Calculated properties

Crystal  Space group  Case  Functional  Result
AlB  R-3m  -  DFT (r2SCAN)  mass per unit volume 2.99 g cm⁻³; energy relative to competing phases 34 meV/atom; cohesion energy 4.90 eV/atom; DOS at the Fermi level 0.20 per eV per atom
Lu₂HfO₄I₂  P3̄m1, No. 164  -  r2SCAN+D4  net spin moment 0.00 μB per atom
(H₃O)Br  R3m, No. 160  -  DFT (r2SCAN)  calculated band-gap energy 5.04 eV
Th₂N₂S(011̄2) surface  P3̄m1, No. 164  -  DFT (r2SCAN)  surface energy per unit area 1.09 J/m²
Gd₂Ni₂AlC  Immm, No. 71  -  DFT (r2SCAN)  volume per atom 17.7 A^3/atom
PbCu₂O₂  C2/c, No. 15  -  r2SCAN+rVV10  mass per unit volume 8.31 g cm⁻³; energy relative to competing phases 15 meV/atom; cohesion energy 4.22 eV/atom
LaSeI  R-3m  -  HSE06+D3  calculated E_g (direct) 3.42 eV; mass per unit volume 5.39 g cm⁻³; energy relative to competing phases 70 meV/atom
Si: silicon with 1 C, 1 O and 2 Si added, structure 24b07a  -  -  Ours   (PBEsol)  E − E_initial 0.69 eV
C15 TaV₂(311) surface  -  -  DFT (r2SCAN)  surface energy per unit area 2.87 J/m²
GdBC  P6̄m2, No. 187  face: (0 0 1)  a learned potential, on slabs that it relaxed and DFT didn't  area-weighted surface energy of the Wulff shape (MLIP-relaxed slabs, no DFT relaxation) 1.31 J/m²; area fraction of the dominant facet family in the Wulff shape (MLIP-relaxed slabs, no DFT relaxation) 90 %; flatness of the equilibrium crystal shape from slabs relaxed with a machine-learning potential rather than DFT 1; equilibrium crystal shape (ECS) elongation from MLFF-relaxed slabs without DFT relaxation 1.75; Wulff shape sphericity (MLIP-relaxed slabs, no DFT relaxation) 0.89; area fraction of {001} facets in the Wulff shape (MLIP-relaxed slabs, no DFT relaxation) 3 %
tantalum oxynitride  Pca2₁, No. 29  -  DFT (r2SCAN)  net spin moment 0.00 μB per atom
SrPbSnF₆  Aem2, No. 39  -  r2SCAN+rVV10  ΔH_f -3.11 eV/atom